Simulation summary

* O on Ni/Co/Ni(111) (ε = +2%): r2SCAN (VASP, free layers: 3, k points: 12, layers: 6) oxygen adsorption energy (θ = 1/4 ML) -2.41 eV, work function change at 1/4 ML 0.88 eV
* oxygen on a monolayer of Rh on Pt(111) at -1.3% strain: HSE06 (our DFT code, free layers: 2, k points: 12, layers: 4) oxygen adsorption energy (θ = 1/4 ML) -2.67 eV, work function change at 1/4 ML 0.63 eV
* oxygen on Re(0001) at +1.5% strain: BEEF-vdW (VASP, free layers: 2, k points: 12, layers: 4) oxygen adsorption energy (θ = 1/4 ML) -3.50 eV, wavenumber of the perpendicular mode of adsorbed O at 1/4 ML 513 cm-1
* oxygen on a monolayer of Cu on Rh(111): the mean of r2SCAN and BEEF-vdW oxygen adsorption energy (θ = 1/4 ML) -1.95 eV, differential O adsorption energy from 1/4 to 1/2 ML -0.82 eV, differential O adsorption energy from 1/2 to 1 ML 0.77 eV, work function change at 1/4 ML 0.89 eV, wavenumber of the perpendicular mode of adsorbed O at 1/4 ML 426 cm-1, ΔE_swap of the top two layers with O adsorbed 0.018 eV atom⁻¹
* oxygen on a monolayer of Rh on Re on Ru(0001) at +3% strain: the mean of r2SCAN and BEEF-vdW oxygen adsorption energy (θ = 1/4 ML) -1.63 eV, work function change at 1/4 ML 0.82 eV, ΔE_swap of the top two layers with O adsorbed -0.17 eV atom⁻¹
* oxygen on a monolayer of Re on Pd(111) at +4% strain: RPA (VASP) oxygen adsorption energy (θ = 1/4 ML) -4.09 eV, differential O adsorption energy from 1/4 to 1/2 ML -3.56 eV
* O adsorbed on monolayer Ni on Cu/Co(0001) under +2% strain: RPA (VASP, free layers: 2, k points: 16, layers: 4) oxygen adsorption energy (θ = 1/4 ML) -2.68 eV
* oxygen on Nb(110) at +2% strain: HSE06 (VASP, free layers: 3, layers: 6) oxygen adsorption energy (θ = 1/4 ML) -5.13 eV, work function change at 1/4 ML -0.27 eV
* O adsorbed on monolayer Tc on Ir/Mo(110) under -3% strain: r2SCAN (our DFT code) oxygen adsorption energy (θ = 1/4 ML) -5.36 eV
* oxygen on the (111) face of iridium subjected to +5% strain: RPA (VASP) oxygen adsorption energy (θ = 1/4 ML) -1.65 eV, differential O adsorption energy from 1/4 to 1/2 ML -1.39 eV
* atomic oxygen on the Pd monolayer supported on Rh(111) at a strain of -1%: the mean of r2SCAN and BEEF-vdW oxygen adsorption energy (θ = 1/4 ML) -0.93 eV, ΔE_swap of the top two layers with O adsorbed -0.17 eV atom⁻¹
* oxygen on a monolayer of Tc on Ag on Pd(111) at +2% strain: the mean of r2SCAN and BEEF-vdW oxygen adsorption energy (θ = 1/4 ML) -4.26 eV, ΔE_swap of the top two layers with O adsorbed 0.90 eV atom⁻¹